First-principles data

## wurtzite aluminum nitride, Zr_Al–N_i complex, charge -1, spin 1/2, about C1 symmetry, nucleus: Al with 4 N at 1.78 to 1.92 Å, 1.78 Å from the atom with the most spin
r2SCAN on HSE06 geometries results
remark: this charge is never the stable one; the isotropic part lacks core polarization
²⁷Al isotropic hyperfine coupling constant: -11.6 MHz
b(²⁷Al) = (A∥ − A_iso)/2: 1.16 MHz

## theta-aluminium oxide, F_O–H_i complex, charge +1, spin 1/2, on the O site with 3 Al at a mean 1.83 Å, about C1 symmetry, nucleus: Al with 3 O at 1.73 to 1.77 Å, 1 F at 1.86 Å and 1 H at 1.98 Å, 1.98 Å from the atom with the most spin
r2SCAN on HSE06 geometries results
remark: this charge is never the stable one; the isotropic part lacks core polarization
²⁷Al isotropic hyperfine coupling constant: 53.4 MHz
b(²⁷Al) = (A∥ − A_iso)/2: 10.4 MHz